crystal, symmetry, case, functional, remark, calculated band gap [eV], expt.
Sr2AuAs, R-3m, -, M06-SX, -, 0.77, -
In5N2PAs2, Imm2, -, WC, -, 0.00, -
CuC4N2H4Cl2, C2/m, at 3 GPa, r²SCANh, -, 2.20, -
Sr3Ag2Mg2P4, P-3m1, "+2% biaxial strain in the (10-10) plane, other dimensions held", r2SCAN, -, 0.51, -
TaW4, R-3m, -1% biaxial strain in the (11-20) plane, r²SCAN+SOC, -, 0.00, -
AuAsCO, P2_1/m, -, LDA, doubtful: the gap is so narrow that the bands may be crossed or inverted, 0.14, -
Ba3SiSe5, I4/mcm, -, HSE06, -, 2.48, "Ba3SiSe5 (orthorhombic, Pnma): band gap 2.58 eV"
CuAlSTe, I212121, -, HSE06, -, 1.79, -
ordered Mg0.5Zn0.5S0.5Se0.5, P-4m2, under biaxial strain of +1% in the (001) plane, HSE06, -, 3.21, -
NaInRuH6, P312, -, LDA, -, 1.89, -
BaPt2Cd, R-3m, -, HSE06, -, 0.00, -
Ba2LaNbO6, R-3, -, HSE06, -, 4.68, -
CaAg3Ga2, Cmmm, under biaxial strain of +2% in the (001) plane, HISS, -, 0.00, -
CO2, Pnma, at 3 GPa, rVV10, -, 6.50, -
HfZrN2O, I4mm, P = 9 GPa, r²SCAN0, -, 3.99, -
tetragonal palladium oxide, P4_2/mmc, -, r²SCAN+rVV10, -, 0.00, band gap 0.8 eV
LiBaP, P4/nmm, lattice fixed to that of LiBaAs, HSE06, -, 1.06, -
Ti2CuAl, Amm2, -, vdW-DF3-opt2, -, 0.00, -
TiAlSi, P-62m, lattice fixed to that of ScAlSi, PBEsol+DMFT, -, 0.00, -
perovskite potassium tantalate, -, "+1.2% shear, axes [001] and [110]", HSEsol, -, 3.52, "unstrained KTaO3 (perovskite, Pm-3m): band gap 3.5 eV"
zinc molybdate, P2/c, -, DD-r²SCANH, -, 4.01, band gap 3.22 eV (wolframite)
27R-silicon carbide, -, under biaxial strain of +1.6% in the (0001) plane, HSEsol, -, 2.77, "unstrained SiC (4H, P63mc): band gap 3.2 eV (298 K)"
Sn3Si5, R3m, at 2 GPa, HSE06, -, 0.64, -
rock-salt HfC, Fm-3m, +3% biaxial strain in the (111) plane, HISS+SOC, -, 0.00, -
Ga3N2As, P3m1, under biaxial strain of +2% in the (10-10) plane, HSEsol, -, 0.00, -
rubidium dibromoiodide, R-3m, -, WC+SOC, -, 1.53, -
SrMgCd5, I-4m2, -, HSE06, -, 0.00, -
Al6N5P, P31m, under biaxial strain of -1.2% in the (0001) plane, DD-PBE0, -, 4.67, -
Mg2LaNbO6, I4/m, -, MN12-SX, -, 2.80, -
K2GeCl6, I4/m, +3% shear strain between [100] and [001], SCAN, -, 2.39, -
ordered Ge0.25Si0.75, P3m1, -, mBEEF, -, 0.82, -
Ga2AlPAs2, P3m1, +0.75% biaxial strain in the (0001) plane, HSE06, -, 1.94, -